Calculations on an O atom (neighbours Ga at 1.77 Å (which has 4 O), Ga at 1.79 Å (4 O); 2.89 Å from the defect) at an O vacancy holding one H (charge -1; as H on metal; the missing O was bonded to 2 In and 2 Ga; nearest metals Ga at 1.8 Å, Ga at 2.3 Å, In at 2.5 Å, Zn at 3.4 Å and In at 3.5 Å) in amorphous InGaZnO4 (cooled at 270 K/ps) with r2SCAN (remark: not checked against measurements; a learned potential made the glass; the structure isn't a minimum in HSE06; it may ionize in a larger cell; metals trap two of the electrons, and in HSE06 such forms are almost never as stable as charge +1; includes a lasting rearrangement of the glass; without the cell's charged background, about 0.2 eV higher per unit of positive charge; with the core hole its sign may differ) yield a ΔE_B(O 1s, initial state) with respect to the pristine-film O average of -0.65 eV and a change in the atom's initial-state O 1s binding energy on introducing the defect of -1.03 eV.